Ho3Cu3Sb4 in I-43d was studied in DFT (r2SCAN), where its bulk modulus equals 85 GPa.

SrCu5Zn7 in Imm2 was studied in DFT (r2SCAN), where its bulk modulus equals 93 GPa.

Within DFT (r2SCAN), Sr2RhPd3Ga4 in P-4m2 is found to have a bulk modulus of 92 GPa.

Within DFT (r2SCAN), Ta3RhPt2 in P4/mmm is found to have a bulk modulus of 263 GPa.

Within DFT (r2SCAN), Sr2Pd7ZnP3 in I-4m2 is found to have a bulk modulus of 120 GPa.

Within r2SCAN+rVV10, Ni2SnTe3 in P-3m1 is found to have a bulk modulus of 53 GPa.

Within r2SCAN+U, Ca2CrReO6 in P21/c is found to have a bulk modulus of 188 GPa.

Within DFT (r2SCAN), ZrTiZn in P4/nmm is found to have a bulk modulus of 104 GPa.

Within DFT (r2SCAN), WFe4Pt in F-43m is found to have a bulk modulus of 205 GPa.

Within DFT (r2SCAN), Ta2CoAl3 in P63/mmc is found to have a bulk modulus of 179 GPa.

NdSF in P4/nmm was studied in DFT (r2SCAN), where its bulk modulus equals 107 GPa.

Sc2V2Ge2C in I4/mmm was studied in DFT (r2SCAN), where its bulk modulus equals 121 GPa.

Within DFT (r2SCAN), Sr2YBiCu2O7 in Ima2 is found to have a bulk modulus of 114 GPa.

Within DFT (r2SCAN), Sr3GeN3 in R-3 is found to have a bulk modulus of 70 GPa.

NaYTiO4 in Pbcm was studied in DFT (r2SCAN), where its bulk modulus equals 118 GPa.

La2Pd2Pt in Immm was studied in DFT (r2SCAN), where its bulk modulus equals 90 GPa.

Within r2SCAN+rVV10, Ba3ZnIn in Cmcm is found to have a bulk modulus of 17 GPa.

Within DFT (r2SCAN), SrCoIn4 in Pmma is found to have a bulk modulus of 51 GPa.

TlNbF6 in Fm-3m was studied in DFT (r2SCAN), where its bulk modulus equals 15 GPa.

Within DFT (r2SCAN), Sc5RhAg4 in P4/mmm is found to have a bulk modulus of 98 GPa.

Sc3MgAg in Cmcm was studied in DFT (r2SCAN), where its bulk modulus equals 63 GPa.

Pr2Rh3Ge in R-3m was studied in DFT (r2SCAN), where its bulk modulus equals 136 GPa.

Within r2SCAN+rVV10, Ba4AgGa in P4/mmm is found to have a bulk modulus of 17 GPa.

Within DFT (r2SCAN), Ca4SiP4 in P42/nmc is found to have a bulk modulus of 60 GPa.

Mg6GaSn5 in P2/m was studied in DFT (r2SCAN), where its bulk modulus equals 51 GPa.

Within DFT (r2SCAN), Nb4VNi4P4 in I4/m is found to have a bulk modulus of 230 GPa.

Ba4ZnIn3 in P4/mmm was studied in DFT (r2SCAN), where its bulk modulus equals 24 GPa.

Within DFT (r2SCAN), BaAg8S5 in P21/m is found to have a bulk modulus of 52 GPa.

YPdCuGe2 in I-4m2 was studied in DFT (r2SCAN), where its bulk modulus equals 118 GPa.

Within DFT (r2SCAN), Ba2YbCu4O8 in Cmmm is found to have a bulk modulus of 117 GPa.

Within r2SCAN+U, Sr3NiFe2O9 in P-3m1 is found to have a bulk modulus of 149 GPa.

Within DFT (r2SCAN), Y2CoZn16 in R3m is found to have a bulk modulus of 96 GPa.